First-principles data

| Compound | Symmetry | Theory | Surface energy γ [J/m^2] |
|---|---|---|---|
| (11$\bar{2}$0) trigonal Fe$_{3}$Al$_{2}$Ge surface | P$\bar{3}$m1 | r2SCAN | 1.5 |